{"compound": "reaction Al(CH₃)₃Cl(a) → Al(CH₃)₃(a) + Cl(a) on Al-terminated γ-TiAl(110)", "method": "r²SCAN+rVV10//rev-vdW-DF2", "remark": "this method puts whole depositions too far uphill; the slab's lower magnetic state isn't used", "reaction energy for separately adsorbed reactants and products [eV]": -0.31}
{"compound": "the reaction MoF5* + SiI3* → MoF4* + SiFI3* on Si-terminated tetragonal MoSi2(112)", "method": "r²SCAN+rVV10//rev-vdW-DF2", "remark": "this method puts whole depositions too far uphill; an adsorbate has partly split", "reaction energy for separately adsorbed reactants and products [eV]": -0.45}